With r2SCAN with semicore states, we obtain for an O atom (bonded to 2 Ga and 1 Zn at 1.82 to 1.95 Å) (the higher in coupling of 2 such) in amorphous ternary oxide containing gallium and zinc in a mole ratio of 5 to 1 (defect-free quenched configuration #8) (remark: such values missed their lab check; a learned potential made the glass) a NQCC C_Q for ¹⁷O of 5.47 MHz.

Calculations on a C atom (in C2H5; bonded to 3 H and C) of reacted GaEt3 (split into C4H10Ga (on Ge) and C2H5 (on Si)) on clean, dimerized Si0.5Ge0.5(100) with p(2x2) dimer buckling (adsorption density 0.82 nm⁻²) with r2SCAN+rVV10 (remark: one random arrangement of the alloy; other products may be lower) yield a bond distance R(C–H) of 1.09 Å, a d_C-C of 1.53 Å and a z − z(top heavy atom of the adsorbate-free surface) of 1.5 Å.

With r2SCAN meta-GGA, we obtain for an O atom (bonded to 4 In; 3.30 Å from the defect) at an O vacancy (charge 0; the missing O was bonded to 3 In and 1 Zn; nearest metals Zn at 1.6 Å, In at 2.0 Å, In at 2.0 Å, In at 2.9 Å and In at 3.1 Å) in amorphous In-Zn oxide (In:Zn = 1:1) (remark: not checked against measurements; a learned potential made the glass; with the core hole its sign may differ) an O 1s BE shift (initial state only) vs. mean O BE of the defect-free film of 0.27 eV and a change in the atom's initial-state O 1s binding energy on introducing the defect of 0.02 eV.

Calculations on the splitting of surface-bound N2H4 into 2 surface-bound NH2 fragments on the (111) face of rhodium already carrying 3.0 PF3 per square nanometer (cell cross-section 1.01 nm^2) with RPBE//rev-vdW-DF2 (remark: not checked against measurements) yield a reaction energy E_rxn, non-interacting separate adsorbates of -1.13 eV.

With a mean-field microkinetic model on rev-vdW-DF2 (worse than guessing on published processes), we obtain for the thermal HfSi ALD cycle HfI4/purge/SiH3Cl/purge on Si-terminated HfSi(210) (axes b < c < a) (doses: 10 Pa for 2 s then 100 Pa for 10 s, with 5 s purges) (remark: this model missed its lab check; some by-products' volatility is assumed; no growth of HfSi; that may be false, as this functional puts deposition too far uphill) a net growth per cycle (GPC) of Hf at 100 °C of 0.00 atoms/nm², a net growth per cycle (GPC) of Si at 100 °C of 0.00 atoms/nm², a net growth per cycle (GPC) of Hf at 200 °C of 0.00 atoms/nm², a net growth per cycle (GPC) of Si at 200 °C of 0.00 atoms/nm², a net growth per cycle (GPC) of Hf at 300 °C of 0.00 atoms/nm² and a net growth per cycle (GPC) of Si at 300 °C of 0.00 atoms/nm².

Calculations on the reaction GeH2* → Ge* + H2(g) (elimination from an adsorbed fragment; the group's H leaves with one of its own H atoms) bridging neighbouring atoms of two dimers in one row (Ge and Ge) on otherwise H-covered Ge(001)-2×1 (2.56 nm² cell) with transition-state theory on r2SCAN+rVV10 (remark: not checked against measurements) yield a log k (base 10, s⁻¹), 300 °C of 0.4, a log k (base 10, s⁻¹), 400 °C of 2.4 and a log k (base 10, s⁻¹), 500 °C of 3.9.

With rev-vdW-DF2, we obtain for an ordered monolayer of the alkene C14H28 (C-H* + R-CH=CH2 → C-CH2CH2R*, R = dodecyl) on fully H-terminated diamond (111), i.e. one H atop each top-layer C (Γ = 4.56 molecules nm⁻², 1/cell) (remark: this kind of calculation missed its lab check) a d_SAM (top uncoated-surface atom to top adsorbate atom, excl. H) of 14.9 Å.

Calculations on Te_{O} in cubic In2O3 (net spin moment: 1 μB for charge +3, 0 μB for charge +2, metastable defect configuration for charge +3) with HSE06 hybrid DFT (remark: it has rearranged away from the named sites; one charge is never the lowest (negative U); such values missed their lab check) yield an E(q = +3, Req of q = +2) − E(q = +3, Req of q = +3) of 0.91 eV and an E(q = +2, Req of q = +3) − E(q = +2, Req of q = +2) of 1.09 eV.

With ωB97M-V//ωB97X-D3(BJ), we obtain for gaseous Mn(CO)2(PF3) (name: dicarbonyl(trifluorophosphine)manganese) (remark: not checked against measurements; a ground state's spin is unsure; spin-contaminated) an adiabatic electron affinity EA_ad of 1.39 eV.

With r2SCAN+rVV10//rev-vdW-DF2, we obtain for the surface step Si3H8(ads) → SiH3SiH2(ads) + SiH3(ads) on Ni/Si-terminated NiSi(111) with a preadsorbed Cl coverage of 6.9 nm⁻² (cell cross-section 1.16 nm^2) (remark: the same calculation in rev-vdW-DF2 missed its lab check on clean surfaces' barriers) an ETS − E(separately adsorbed products) of 2.95 eV and a transition-state energy relative to the gas-phase reactant of 1.41 eV.

Calculations on the etch step (*O)SiF2(CH3) + HF(g) → *OH + SiF3(CH3)(g) (HF breaking the last Si-O back bond) on α-cristobalite SiO2(101) with 4.9 single silanols per nm² (1.63 nm² cell) with r2SCAN+rVV10 yield a length of the newly formed O–H bond in the product of 0.97 Å.

Calculations on O migration along a Σ3 [1-10](112) symmetric tilt boundary of bcc-Nb with r2SCAN meta-GGA (remark: this method missed its lab check) yield a substitutional O energy relative to the most stable O site there of 2.12 eV and an energy difference between interstitial O and the most stable state of O there of 0.00 eV.

With HSE06 on r2SCAN geometries, we obtain for 4H-SiC (P63mc) doped with lead to 1.3×10²¹ cm⁻³ (2.78% of the silicon sites) (ordered array of neutral impurities on hexagonal (h) sites, 4 nearest-neighbor C, pure host's r2SCAN lattice, local symmetry 3m, spin-orbit coupling neglected) (remark: not checked against measurements; another form is close in energy, and other methods may prefer it) a folding-corrected conduction band slope dE/dk relative to the undoped band's, at the energy one electron per dopant would fill up to of 0.99, a Bloch spectral weight of the unfolded CB where EF would lie if each dopant donated one electron of 91 %, a Pb contribution to the conduction band at the energy reached by filling it with one electron per dopant of 1.9 % and a projected weight of the undoped conduction band on the atom to be replaced, at the level one electron per dopant would reach of 1.9 %.

Calculations on the reaction HfBr2* → HfBr* + Br* on Hf/N-terminated HfN(100) with harmonic transition-state theory on RPBE//rev-vdW-DF2 yield a log₁₀ of the forward rate constant kf (s⁻¹) at 200 °C of 1.1, a log₁₀ of the forward rate constant kf (s⁻¹) at 300 °C of 3.1, a log₁₀ of the forward rate constant kf (s⁻¹) at 400 °C of 4.5 and a log10(k_rev/s⁻¹) at 300 °C, per site at unit coverages of 8.4.

With rev-vdW-DF2, we obtain for an ordered monolayer of the alkyne C14H26 (R-C≡CH → RCC* + ½ H2, R = dodecyl) on bare Ni(111) surface (Γ = 4.81 molecules nm⁻², 1/cell) a tail gauche bond count of 0 per cell, a mean count of surface attachment bonds of 6 per molecule and a mean d(C_mol–Ni_surf) of 1.98 Å.

With HSE06 ΔSCF on r2SCAN+rVV10 geometries, we obtain for a C atom (in C9H17HfN2; bonded to H, 2 C and Hf; one of 5 alike) of reacted HfCp(NMe2)3 (split into C9H17HfN2 (on Al and N) and C2H6N (on Al)) on bare AlN(10-10) (coverage 0.59 per nm²) (remark: not checked against measurements; other products may be lower) a shift in carbon 1s binding energy from that of carbon bonded to H, 2 C and Hf in gaseous cyclopentadienyltris(dimethylamido)hafnium of 0.12 eV.

With HISS, we obtain for the oxygen vacancy near the interface between Al2O3 and Ga-terminated GaAs(001) (1.3 Å into the amorphous Al2O3 from interface 2, the lower cation-terminated (001) face of GaAs against Al2O3, at a site bonded to 2 Al + 1 Ga) (remark: one site in one model; not converged with the cell's size; a lower structure may be missing; the same calculation in HSE06 missed its lab check) a (+2/+1) charge transition level above the VBM of GaAs of 0.85 eV.

With r2SCAN meta-GGA, we obtain for cleavage through a sheet of Fe on Mo sites in the (100) plane of Mo (Im-3m) (2.52 Fe per nm² or 1 per 4 primitive cells of the plane, neutral cell, cut between atomic planes 1.58 Å apart) (remark: r2SCAN probably overstates the clean faces' magnetism) a maximum atomic moment m_max at a rigid cleavage opening of 0.25 Å of 3.06 μB, a maximum atomic moment m_max at a rigid cleavage opening of 0.45 Å of 3.11 μB, a maximum atomic moment m_max at a rigid cleavage opening of 0.65 Å of 3.14 μB, a maximum atomic moment m_max at a rigid cleavage opening of 0.9 Å of 3.17 μB, a maximum atomic moment m_max at a rigid cleavage opening of 1.4 Å of 3.20 μB and a maximum atomic moment m_max in the large-separation limit of rigid cleavage of 3.24 μB.

With HSE06 ΔSCF on r2SCAN+rVV10 geometries, we obtain for an N atom (in C4H12N2Ti; bonded to 2 C and Ti; accepting an H bond from O; one of 2 alike) of the adsorbed product of the step O-H* + O-Ti(NMe2)3* → (O)2Ti(NMe2)2* + HNMe2 (earlier: Ti(NMe2)4 binds at O-H and loses NMe2 as HNMe2) on hydroxylated hexagonal La2O3(0001), with 10.0 OH per nm² (coverage 0.83 per nm²) (remark: its lab check passed, but had no case like this; one of several forms of this termination; the surface is metastable, as it has a lower form; the product may have lower forms; a little less sure, as it converged slowly) an EB(N 1s) (adsorbate-free surface E_vac = 0, calibrated to one experimental line) of 401.64 eV.

Calculations on Cr_{Al} in ordered Ga0.25Al0.75P (P-43m) (alloy with an ordered atomic arrangement) with DD-RSH-CAM (remark: this method missed its lab check) yield an upper limit of the stable charge-state range of 1 e and a lowest thermodynamically stable charge state of -1 e.

With HSE06 on r2SCAN geometries, we obtain for a Zn atom (with a share of the trapped electrons; neighbours O at 1.94, 1.97 and 2.12 Å; nearest metal In at 2.64 Å; 4.17 Å from the defect) at interstitial H (charge -1; as a hydroxyl; nearest metals Zn at 2.2 Å, Zn at 2.4 Å, Zn at 2.5 Å, In at 2.7 Å and In at 2.7 Å) in amorphous ternary oxide containing indium and zinc in a mole ratio of 1 to 2 (remark: such values missed their lab check; a learned potential made the glass; metals trap two of the electrons, and in HSE06 such forms are almost never as stable as charge +1; includes a lasting rearrangement of the glass) a ⁶⁷Zn quadrupolar coupling constant C_Q of 23.1 MHz and an asymmetry parameter of the nuclear quadrupole interaction of 0.39.

Calculations on the reaction OH(surface) + 1/2 F2(g) → F(surface) + 1/2 O2(g) + 1/2 H2(g) on hydroxylated monoclinic ZrO2(001) with a bridging OH coverage of 7.5 per nm², in which 0.9 OH per nm² have been replaced by F (1.07 nm^2 surface supercell) with RPBE//r2SCAN+rVV10 (remark: not checked against measurements) yield a mean energy of reaction for building up this coverage from zero of -0.92 eV.

Calculations on CH3OH* → CH3* + OH* on Ru(0001) precovered with 5.9 Cl atoms/nm² (cell cross-section 1.02 nm^2) with RPBE//rev-vdW-DF2 (remark: not checked against measurements) yield a reaction energy E_rxn, non-interacting separate adsorbates of 0.13 eV.

With HISS, we obtain for an O vacancy with added 2 H near the interface of HfO2 on Si(001) (2.7 Å into the amorphous HfO2 from interface 1, the upper (001) face of Si against HfO2) (remark: one site in one model; a nearby site is lower; a lower state of another sort isn't counted; a lower structure may be missing; not checked against measurements) a passivation reaction energy referenced to molecular H2 (EF at Si mid-gap, negative = exothermic) of -0.51 eV.